Simulation summary

formula, symmetry, case, functional, remark, result
Ru2Sb2Sr, "I4/mmm, no. 139", -, r2SCAN+rVV10, -, net magnetic moment 0.0 μB per atom
SbPO4, P21/m, -, rev-vdW-DF2, -, formation energy -2.0 eV per atom
HgZn3Se4, Pmn21, -, r2SCAN+rVV10, -, computed least direct gap 1.12 eV
(010) Mo6Nb3W surface, "P21/m, no. 11", -, r²SCAN, -, work function 4.5 eV
TaFeSi, Pnma, -, r2SCAN+rVV10, -, elongation of the equilibrium shape 1.03; flatness of the equilibrium shape 1.05; share of the equilibrium shape on its main form of face 36 %; mean surface energy of the equilibrium shape 2.771 J/m²; formation energy of a 5 nm particle -0.244 eV per atom; sphericity of the equilibrium shape 0.94
TcPdAl2, P4/mmm, (211) surface, r²SCAN, -, surface energy 2.3 J/m²
Ag18Al9In8O36Sc, "P-3m1, no. 164", -, r2SCANh, -, computed band gap with spin-orbit coupling 2.09 eV; density 6.77 g/cm³; energy above competing phases 98 meV/atom
CrIn16Ti47, "Cm, no. 8", -, r²SCAN, -, bulk modulus 101 GPa
(011) FO5RbTiW surface, "Ima2, no. 46", -, r²SCAN, perhaps lowered by a distortion, surface energy 0.8 J/m²
BiGeTe3, "P-31m, no. 162", -, r2SCANh, -, volume 36 Å³ per atom
ordered Hf0.75Zr0.25O2, "P1, no. 1", W_Zr, the study of a defect in HSE06 (with r2SCAN's lattice and size correction), -, "defect's donor level by HSE06, below the conduction-band bottom 2.56 eV; defect's acceptor level by HSE06, above the valence-band top 4.63 eV; defect's deepest level by HSE06, from the nearer band edge 2.86 eV"
Cu7F32HgSr8, "Immm, no. 71", -, r2SCAN+U, the magnetic order is undecided, net magnetic moment 0.0 μB per atom
As32GeHg7Mg8Si16, "I-4, no. 82", -, r2SCANh, -, computed band gap 0.6 eV
chalcopyrite As2GeMg, -, Ga_Ge, a hydrogen-like model (on r2SCAN's band mass), a hydrogen-like estimate, "defect's acceptor level, above the valence-band top 0.03 eV; defect's deepest level, from the nearer band edge 0.03 eV"
(105) Ge2PrRh2 surface, "I4/mmm, no. 139", -, r²SCAN, -, work function 3.8 eV
Ba3CaNb2O9, P-3m1, -, r2SCAN+rVV10, -, bulk modulus 136 GPa